Calculated properties

formula & space group & theory & largest paramagnetic-state d-shell local moment at long times [μ_B] & maximum equal-time d-shell moment [μ_B] \\
\hline
FeGeN$_{2}$ & #194 & PBEsol+DMFT & 1.636 & 2.241 \\